First-principles data

formula; system; experiment; theory; longitudinal speed of sound in a polycrystal [km/s]; transverse speed of sound in a polycrystal [km/s]; elastic Debye temperature [K]
half-Heusler BiPtLa; -; -; MACE-MPA-0 (machine-learned potential); 3.352; 1.709; 187.9
InSb; at the lattice parameters of GaSb; unstrained InSb (F-43m): longitudinal speed of sound = 3.59 km/s (293 K), transverse speed of sound = 1.91 km/s (293 K), Debye temperature = 208 K (from elastic constants); PET-OMat-S+D3(BJ) (machine-learned potential); 4.059; 0.947; 105.1